Simulation summary

formula & space group & theory & remark & formation energy [eV per atom] \\
\hline
cubic Na$_{3}$SbSe$_{4}$ & - & PBEsol & doubtful: it includes the strain energy of another functional's geometry & -0.70 \\
Ge$_{2}$Sc$_{2}$SeTe$_{4}$ & No. 8 & MACE-MPA-0 (machine-learned potential) & - & -0.73 \\
CsIF$_{2}$ & No. 166 & SevenNet-0 (machine-learned potential) & - & -1.80 \\
Ru2WVO8 & Cmmm & r2SCAN & - & -1.80 \\
Al$_{4}$Co$_{2}$MoTi & No. 25 & PBE & - & -0.20 \\
cubic V$_{2}$MnO$_{4}$ & - & PBEsol & not the ground state & -2.05 \\
SnMgN$_{2}$ & No. 122 & PET-OMAD-S+D3(BJ) (machine-learned potential) & - & -0.54 \\
Pb$_{2}$Cs$_{2}$Cl$_{3}$Br$_{3}$ & No. 47 & r2SCAN+rVV10+SOC & doubtful: it includes the strain energy of another functional's geometry & -1.67 \\